DFT results

[DFT (r2SCAN)] orthorhombic TiAu3 in No. 59: distance between nearest gold atoms = 2.80 Å, minimum Ti–Au interatomic distance = 2.81 Å
[DFT (r2SCAN)] SrIrIn4 in Cmcm: imaginary part of the interband dielectric function at 3 eV = 11, imaginary part of the interband dielectric function at 5 eV = 5.4
[r2SCAN+rVV10] MgBrCl in P21/m: minimum Mg–Cl interatomic distance = 2.51 Å, minimum Mg–Br interatomic distance = 2.66 Å
[DFT (r2SCAN)] CuTi(PO4)2 in P21/m: net magnetization = 0.0 μB per atom